Calculated properties

formula & symmetry & system & theory & remark & result \\
\hline
thermal MoI$_{4}$/SiH$_{3}$N(CH$_{3}$)$_{2}$ ALD of MoSi$_{2}$ on tetragonal MoSi$_{2}$(110) with Mo/Si termination & - & doses: 10 Pa for 2 s then 100 Pa for 10 s, with 5 s purges & a mean-field microkinetic model on RPBE//rev-vdW-DF2 (worse than guessing on published processes) & this model missed its lab check; growth from the precursor alone may be false; some by-products' volatility is assumed; saturation is unsure, as dense layers rebuild the surface; self-limited growth & net Mo growth per cycle (300 °C) 2.8 atoms/nm²; net Si growth per cycle (300 °C) 5.6 atoms/nm² \\
the reaction Ir(CH2CHCHCH2)(Cp)* → Ir(CH2CHCHCH)(Cp)* + H* on Ir(100) & - & - & r2SCAN+rVV10//rev-vdW-DF2 & the same calculation in rev-vdW-DF2 missed its lab check & activation barrier from the adsorbed reactant 1.56 eV; energy of the transition state relative to the gas-phase reactant -0.33 eV \\
c-BN & - & B-vacancy-assisted migration of B-site Sn, path: the lowest for long-range travel, charge -2 & r²SCAN & not checked against measurements & migration barrier 4.16 eV; migration volume (positive if pressure raises the barrier) 1.3 Å³; slope of the migration barrier with tensile biaxial strain in the (001) plane (minimum over orientations) -160 meV/%; slope of the migration barrier with tensile biaxial strain in the (001) plane (maximum over orientations) 162 meV/%; slope of the migration barrier with tensile strain under uniaxial stress along [110] (minimum over orientations) -138 meV/%; slope of the migration barrier with tensile strain under uniaxial stress along [110] (maximum over orientations) 120 meV/% \\
Mo & Im-3m & free-standing 1.18 nm thick (111) film, 13 atomic layers, with 5.8 N atoms/nm² adsorbed in an ordered layer on the top face, 300 K, current along [10-1], by projection on atomic spheres & r²SCAN & - & share of the ballistic conductance (layer 12 from the top) 6.3 %; share of the ballistic conductance (layer 13 from the top) 9.7 % \\